Calculated properties

formula  space group  system  functional  result
Y8Ge5Te  I-4  neutral C interstitial, 28-atom cell  HSE06  density of states within about 0.4 eV of the Fermi level 0.426 states/eV per atom
Cu4Mg2TiSnS2Te6  Cm  -  PBEsol  formation energy -0.41 eV/atom
Ga6AlAs6Sb  R3m  neutral As vacancy (V_As) (site 5 of 6), 42-atom cell, μi = μi(pure element)  r2SCAN  formation energy 3.69 eV
InHBr(0 0 1) surface  C2/m  film 8.9 angstroms in thickness  r2SCAN  ionization energy 5.66 eV